First-principles data

At the PET-OMat-S (machine-learned potential) level, wurtzite-derived Mg2PN3 ((100)-plane biaxial strain: -1%) shows an energy relative to the unstrained cell of 1.853 meV/atom and a mean in-plane stress, positive in tension of -2.585 GPa.

According to r2SCAN, rhombohedral Mg2AlGa3O8 (space group R-3m) (shear strain of +1.5% between the [11-20] and [1-100] directions) has an energy relative to the unstrained cell of 0.728 meV/atom and a shear stress of 1.535 GPa.

At the r2SCAN level, monoclinic CdHgZn2Te4 (space group Cm) (uniaxially strained by -1% along [100]) shows an energy relative to the unstrained cell of 0.617 meV/atom and a uniaxial stress, positive in tension of -0.621 GPa.

At the TPSS level, tetragonal AlB4N5 (space group I-4m2) ((001)-plane biaxial strain: -0.75%) shows an energy relative to the unstrained cell of 1.851 meV/atom and a mean in-plane stress, positive in tension of -5.455 GPa.